Calculated properties

Hf2Ti2Al3 in Cmmm, neutral Al_{Hf} defect, 28-atom host supercell, chemical potentials taken from the elemental phases by PET-OMat-S (machine-learned potential) => formation energy 0.4 eV
YMnSi in Pnma, neutral Y-on-Mn antisite, 24-atom cell, from the pure elements by GGA-PBEsol => formation energy 1.0 eV
glaserite-type Cs3NaMo2O8, neutral V_{O} defect (2-fold site), 28-atom host supercell, chemical potentials taken from the elemental phases by r²SCAN => formation energy 5.1 eV
Ba2PoMnO6 in Fm-3m, neutral V_{Po} defect, 40-atom host supercell, chemical potentials taken from the elemental phases by TM (remark: not the ground state; doubtful: it includes the strain energy of another functional's geometry) => formation energy 5.7 eV
Pd5Ag2Bi in C2/m, neutral Ag-on-Pd antisite (next to 4 Ag, 2 Bi and 6 Pd), 32-atom cell, from the pure elements by LDA (remark: doubtful: it includes the strain energy of another functional's geometry) => formation energy 0.2 eV
Sc5ZrIn4 in P4/mmm, neutral V_{Sc} defect (site 2 of 3), 40-atom host supercell, chemical potentials taken from the elemental phases by r²SCAN => formation energy 1.3 eV
Zr6TiBi2 in P31m, neutral Zr_{Bi} defect, 27-atom host supercell, chemical potentials taken from the elemental phases by r²SCAN => formation energy 2.6 eV
W2Sn2S7Se in Cm, neutral Se_{Sn} defect (next to 5 S and 1 Se), 36-atom host supercell, chemical potentials taken from the elemental phases by GGA-PBEsol => formation energy 1.5 eV
Rb2Zn2OS2 in C2/m, neutral S_{i} defect, 28-atom host supercell, chemical potentials taken from the elemental phases by r2SCAN+rVV10 => formation energy 1.5 eV
Zr2Ir2CoNiAl2 in P-4m2, neutral V_{Co} defect, 32-atom host supercell, chemical potentials taken from the elemental phases by r²SCAN => formation energy 0.5 eV
TiPt4Se10 in P-3m1, neutral V_{Pt} defect (site 1 of 2), 45-atom host supercell, chemical potentials taken from the elemental phases by PET-OMat-S (machine-learned potential) (remark: doubtful: it includes the strain energy of another functional's geometry) => formation energy 3.1 eV
Sr2Ag3AlSn4 in P-4m2, neutral V_{Sn} defect (site 3 of 3), 30-atom host supercell, chemical potentials taken from the elemental phases by HSE (remark: doubtful: it includes the strain energy of another functional's geometry) => formation energy 1.4 eV
Ga7P4AsSb2 in Cm, neutral Li_{i} defect, 28-atom host supercell, chemical potentials taken from the elemental phases by MS0 (remark: doubtful: it includes the strain energy of another functional's geometry) => formation energy 0.6 eV
Zr4C3O in Cmmm, neutral H_{i} defect, 32-atom host supercell, chemical potentials taken from the elemental phases by r²SCAN => formation energy 1.1 eV
ordered WS0.25Te1.75 in P3m1, neutral V_{Te} defect (site 3 of 7), 36-atom host supercell, chemical potentials taken from the elemental phases by HSE (remark: doubtful: it includes the strain energy of another functional's geometry) => formation energy 2.8 eV
PdAg8 in I4/mmm, neutral Ag_{i} defect, 27-atom cell, Pd-rich growth conditions by HSE (remark: doubtful: it includes the strain energy of another functional's geometry) => formation energy 5.1 eV